Calculated properties

r2SCAN run on Cd2 Mg1 Te4 Zn1 [C2] finished: calculated widest gap near the Fermi level = 1.747 eV, calculated gap between filled and empty levels = 1.747 eV
PBE0 run on MgZnGe3O8 [Cm], neutral Ge vacancy (site 1 of 2), 26-atom cell finished: calculated widest gap near the Fermi level = 2.622 eV, calculated gap between filled and empty levels = 2.099 eV, net spin moment of the cell = 4 μB, largest spin moment on one atom = 0.666 μB
DD-RSH-CAM run on K3Ta2NbO9 [Cmmm] finished: calculated widest gap near the Fermi level = 4.100 eV, calculated gap between filled and empty levels = 4.100 eV
DD-r2SCANH run on beta′-MoO3, substitutional manganese on the molybdenum site (4-fold site), 1 in 8 (remark: doubtful) finished: calculated widest gap near the Fermi level = 2.287 eV; vs expt.: undoped MoO3 (Pnma): band gap 2.9 eV (crystalline)
optPBE-vdW run on Cu2CdSiS4 [Pmn21], Mn substituting for Si, 1 in 4 finished: calculated widest gap near the Fermi level = 0.670 eV, calculated gap between filled and empty levels = 0.000 eV; vs expt.: undoped Cu2CdSiS4 (orthorhombic, Pmn21): band gap 2.45 eV
LAK run on C2 La1 Na1 O6 [Pmc21], substitutional boron on the carbon site (site 1 of 2), 1 in 8 finished: calculated widest gap near the Fermi level = 5.067 eV, calculated gap between filled and empty levels = 0.000 eV
LC-ωPBE run on Cr1 F5 Mn1 [C2/c], substitutional cadmium on the chromium site, 25% Cd (remark: doubtful) finished: calculated widest gap near the Fermi level = 3.919 eV, calculated gap between filled and empty levels = 3.919 eV
HSE06 run on ReGe11N12O6 [P1] finished: calculated widest gap near the Fermi level = 2.141 eV, calculated gap between filled and empty levels = 1.760 eV, largest spin moment on one atom = 0.455 μB